At the DFT (r2SCAN) level, Ba3Mo2O9 (space group R-3c) shows a modulus of rigidity (G) of 27 GPa and an elastic modulus of 73 GPa.